rSCAN predicts that CaHoPd2 in Fm-3m (remark: not the ground state; doubtful) has an electronic density of states at the Fermi level N(E_F) of 6.338 states/eV per atom.
DFT-r2SCAN gives RbYCr2O6 in No. 123 an electronic density of states at the Fermi level N(E_F) of 0.200 states/eV per atom, a spin polarisation near the Fermi level of 100 % and a maximum local spin moment of 1.721 μB.
vdW-DF-cx predicts that TaGeSi in No. 107 has an electronic density of states at the Fermi level N(E_F) of 0.283 states/eV per atom and an average Fermi velocity of 7.773 10⁵ m/s.
DFT-PBE predicts that CoNi3Si4 in No. 6 has an electronic density of states at the Fermi level N(E_F) of 0.252 states/eV per atom.
DFT-PBE predicts that lanthanum titanium trioxide (LaTiO3) in No. 140 has an electronic density of states at the Fermi level N(E_F) of 0.506 states/eV per atom.
DFT-PBEsol gives SrZr3O6 in No. 123 (on the lattice of SrTi3O6) (remark: doubtful) an electronic density of states at the Fermi level N(E_F) of 0.448 states/eV per atom.
DFT-r2SCAN predicts that Mn6AuGaC2 in P4/mmm has an electronic density of states at the Fermi level N(E_F) of 0.432 states/eV per atom, a spin polarisation near the Fermi level of -22.90 % and a maximum local spin moment of 3.013 μB.
DFT-r2SCAN predicts that anti-NiAs-type niobium(III) nitride (-1% biaxial strain in the (11-20) plane) has an electronic density of states at the Fermi level N(E_F) of 0.174 states/eV per atom and an average Fermi velocity of 4.866 10⁵ m/s.
DFT-PBE gives SiGe in P63/mmc (remark: doubtful) an electronic density of states at the Fermi level N(E_F) of 0.352 states/eV per atom.
DFT-PBEsol gives Al3In in I4/mmm an electronic density of states at the Fermi level N(E_F) of 0.450 states/eV per atom and an average Fermi velocity of 14.11 10⁵ m/s.
DFT-PBEsol predicts that TaV2RuCN3 in No. 156 has an electronic density of states at the Fermi level N(E_F) of 0.600 states/eV per atom.
DFT (LDA) gives CdAuSb in P4/nmm (at 4 GPa) an electronic density of states at the Fermi level N(E_F) of 0.245 states/eV per atom.
DFT (LDA) gives manganous sulfide (MnS) in No. 194 an electronic density of states at the Fermi level N(E_F) of 0.145 states/eV per atom and a maximum local spin moment of 3.640 μB. Measurements on MnS (α, Fm-3m) find an ordered moment of 5 μB (for Mn, 4.2 K).
DFT-PBE gives Sr2NbSnO6 in P4/mmm (at 12 GPa) an electronic density of states at the Fermi level N(E_F) of 0.426 states/eV per atom.
DFT-r2SCAN predicts that FeMoPBi in P3m1 has an electronic density of states at the Fermi level N(E_F) of 0.680 states/eV per atom, an average Fermi velocity of 3.059 10⁵ m/s, a spin polarisation near the Fermi level of -52.49 % and a maximum local spin moment of 1.879 μB.
optB88-vdW predicts that ZrPbS in No. 129 (at 1.5 GPa) (remark: doubtful) has an electronic density of states at the Fermi level N(E_F) of 0.366 states/eV per atom.